Computed values

Ru2PSb in Pmn21, (010) surface, 12.9 Å film; PET-OMAD-S (machine-learned potential); surface energy: 1.4 J/m^2
Al in Fm-3m, (001) surface, 4.0 Å film; PET-OMat-S (machine-learned potential); surface energy: 1.0 J/m^2 [experiment: Al (fcc, Fm-3m): mean surface energy 1.1 J/m²]
orthorhombic RuSeTe (100) surface in Pmn21, t_film = 7.9 Å; GGA-PBE; surface energy: 1.0 J/m^2
body-centered tetragonal ZnO (100) surface, t_film = 11.1 Å; rigid-ion Morse (force field); surface energy: 1.0 J/m^2
tetragonal TiAl (100) surface in P4/nmm, t_film = 9.8 Å; EAM (force field); surface energy: 1.4 J/m^2
zinc-blende BP (110) surface, t_film = 6.4 Å; GGA-PBEsol; surface energy: 2.2 J/m^2
In2PAs in I-42d, (110) surface, 4.2 Å film; PBE+D3(BJ) (remark: doubtful: it includes the strain energy of another functional's geometry); surface energy: 0.6 J/m^2
hexagonal ZrNbN2 (11-20) surface in P-6m2, t_film = 6.1 Å; AM05 (remark: doubtful: it includes the strain energy of another functional's geometry); surface energy: 2.7 J/m^2